Within rVV10, monoclinic C10H10F4N2Pt (space group C2/m) is found to have an average nearest-neighbor distance at the 5-coordinate F site of 2.177 Å.